| Compound | Space group | System | Method | Result |
|---|---|---|---|---|
| tetragonal Cd3MgTe4 | No. 121 | (001) surface plane, outermost layer a half layer of Cd, subsurface 2 Te | r²SCAN+rVV10 | half the trace of the surface stress tensor (tensile positive) 0.1 N/m |
| wurtzite GaN | P63mc | Sn on Ga's site next to interstitial N | HSE | pair binding energy (EF at the VBM, energy cost of separating the pair) -1.26 eV; pair binding energy (EF at midgap, energy cost of separating the pair) -0.63 eV; pair binding energy (EF at the CBM, energy cost of separating the pair) 0.53 eV; pair binding energy (neutral defects, energy cost of separating the pair) 1.13 eV |